Calculated properties

vdW-DF-cx predicts that In4PAs2Sb (space group Pm) (remark: doubtful: it includes the strain energy of another functional's geometry) has an energy relative to the Pmm2 order of 4.178 meV/atom.
optB88-vdW predicts that ordered Ba0.5Sr0.5TiO3 (space group Fm-3m, #225) (remark: doubtful: the cells may differ in a second way, such as a distortion that only some of them made, so their differences needn't come from the stated change) has an energy relative to the Pmm2 order of 9.413 meV/atom.
r²SCAN gives Pb2ZrSnO6 (space group Fmm2) an energy relative to the Pmm2 order of -13.60 meV/atom.
MS2 predicts that ordered Ga0.75Al0.25As (space group Fmm2, #42) (remark: doubtful: it includes the strain energy of another functional's geometry) has an energy relative to the Pmm2 order of 0.255 meV/atom.
PET-OMAD-S (machine-learned potential) predicts that GaAlPSb (space group P2221) has an energy relative to the Pmm2 order of -0.446 meV/atom.
GGA-PBE predicts that Ba2TiSnO6 (space group P4/mmm, #123) has an energy relative to the Pmm2 order of 3.962 meV/atom.
r2SCAN+rVV10 predicts that ordered MoS1.5Se0.5 (space group P21/m, #11) (remark: doubtful: it includes the strain energy of another functional's geometry) has an energy relative to the Pmm2 order of -0.760 meV/atom.
GFN1-xTB (tight binding) predicts that ordered GaP0.25As0.75 (space group Fmm2, #42) has an energy relative to the Pmm2 order of -1.695 meV/atom.
HSE gives ScBa2TaO6 (space group P4/mmm, #123) (P4/mmm order with 67% unlike pairs) (remark: doubtful: it includes the strain energy of another functional's geometry) an energy relative to the Pmm2 order of -37.44 meV/atom.
GGA-PBE predicts that ordered NbAs0.25P0.75 (space group Fdd2, #43) has an energy relative to the Pmm2 order of 4.522 meV/atom.
MACE-MPA-0 (machine-learned potential) gives NbW3S8 (space group P63/mmc) (remark: doubtful: it includes the strain energy of another functional's geometry) an energy relative to the Pmm2 order of 8.485 meV/atom.
GGA-PBE predicts that PbHg2ZnTe4 (space group Amm2, #38) (remark: doubtful: it includes the strain energy of another functional's geometry) has an energy relative to the Pmm2 order of 23.23 meV/atom.
DFT-LDA gives In2PSb (space group P-4m2) (P-4m2 order with 33% unlike pairs) (remark: doubtful: it includes the strain energy of another functional's geometry) an energy relative to the Pmm2 order of -3.569 meV/atom.
HSE predicts that ordered BaHf0.5Ti0.5O3 (space group Fm-3m, #225) (remark: doubtful: it includes the strain energy of another functional's geometry) has an energy relative to the Pmm2 order of -1.526 meV/atom.
HSE03 gives ordered In0.5Al0.25Ga0.25As0.75Sb0.25 (space group Amm2, #38) (Amm2 order with 100% unlike pairs) (remark: doubtful: it includes the strain energy of another functional's geometry) an energy relative to the Pmm2 order of 8.730 meV/atom.
SCAN gives WMoO6 (space group Cmcm) (Cmcm order with 100% unlike pairs) (remark: doubtful: it includes the strain energy of another functional's geometry) an energy relative to the Pmm2 order of 1.644 meV/atom.